a-InGaZnO4, O atom (bonded to 1 In, 1 Ga and 1 Zn; 2.52 Å from the defect) at interstitial H (charge +1; as a hydroxyl; nearest metals Ga at 2.3 Å, Zn at 2.5 Å, Zn at 2.5 Å, In at 2.6 Å and Zn at 2.7 Å) | HSE06 on r²SCAN geometries (remark: such values missed their lab check; a learned potential made the glass) | ¹⁷O quadrupolar coupling constant C_Q: 5.37 MHz